DFT results

Within PBEsol, calcium indate [Fd-3m, No. 227] is found to have a volume of 14.1 Å³ per atom.